{"formula": "BaCdCu2Zn", "sg": "I-4m2", "xc": "LDA", "mean density of states in a window of roughly ±0.2 eV centred on EF [states/eV per atom]": 0.479}
{"formula": "WCo3Al2", "sg": "P4/mmm", "case": "+1.5% (001) biaxial strain", "xc": "EAM (force field)", "remark": "doubtful: it relaxed to a cell whose proportions differ from the given one's by over 8%", "energy relative to the unstrained structure [meV atom⁻¹]": 0.962, "avg. in-plane stress (+ = tension) [GPa]": 0.746}
{"formula": "Co2N", "sg": "Pnnm", "xc": "r²SCAN", "remark": "without LO-TO splitting", "highest-frequency Γ mode without LO–TO splitting [cm^-1]": 614}
{"formula": "FeGa", "sg": "Pm-3m", "xc": "LDA", "magnetic moment per atom [μB per atom]": 0.31}
{"formula": "Li2V2SeS5", "sg": "P1", "xc": "r²SCAN", "V/N [Å³ per atom]": 23.0}
{"formula": "Ca2SeH2", "sg": "I4/mmm", "case": "lattice parameters set to Sr2SeH2 values", "xc": "BEEF-vdW", "remark": "without LO-TO splitting", "highest-frequency Γ mode without LO–TO splitting [cm^-1]": 875}
{"formula": "BaCu3O4", "sg": "Cmmm", "case": "uniaxially strained by +1.5% along [001]", "xc": "HSE", "remark": "doubtful", "magnetic moment per atom [μB per atom]": 0.12}
{"formula": "CdGa4As4Te", "sg": "R3m", "xc": "LDA", "remark": "doubtful: it includes the strain energy of another functional's geometry", "heat of formation [eV atom⁻¹]": -0.26}
{"formula": "Sr2PbS4", "sg": "P2_1/m", "xc": "r²SCAN", "heat of formation [eV atom⁻¹]": -1.42}
{"formula": "SnTiO3", "sg": "R-3m", "case": "lattice parameters set to ZnTiO3 values", "xc": "HSE", "remark": "doubtful: a control may not isolate what it is meant to, or may not be quite as described", "theoretical minimum direct band gap [eV]": 1.376}
{"formula": "RhAsSe", "sg": "P2_13", "case": "-1.5% (111) biaxial strain", "xc": "GGA-PBEsol", "remark": "without LO-TO splitting", "highest-frequency Γ mode without LO–TO splitting [cm^-1]": 289}
{"formula": "MoRuSi", "sg": "I4mm", "xc": "optB88-vdW", "V/N [Å³ per atom]": 13.9}
{"formula": "NbW2Mo3", "sg": "Amm2", "xc": "WC", "mean density of states in a window of roughly ±0.2 eV centred on EF [states/eV per atom]": 0.486}
{"formula": "Cd2Hg2ZnSe5", "sg": "R3m", "case": "+1.2% (10-10) biaxial strain", "xc": "HSE", "theoretical minimum direct band gap [eV]": 0.516, "energy relative to the unstrained structure [meV atom⁻¹]": 1.961, "avg. in-plane stress (+ = tension) [GPa]": 0.944}
{"formula": "Ga5P4Sb", "sg": "R3m", "xc": "HISS+SOC", "theoretical VBM–CBM gap [eV]": 0.72}
{"formula": "TaSn3S4Se4", "sg": "P3m1", "xc": "HSE06+D3(BJ)", "heat of formation [eV atom⁻¹]": -0.61}